Compound & Case & Method & Remark & Solute segregation energy, referenced to a substitutional site in bulk NiAl (negative values favour segregation) [eV] \\
\hline
Zn replacing Ni at the Σ9 (221) symmetric tilt boundary about [11̄0] in CsCl-type NiAl & substituting for Ni 2.7 Å from the boundary plane, one solute atom per 0.74 nm² & r2SCAN meta-GGA & not checked against measurements & -0.38 \\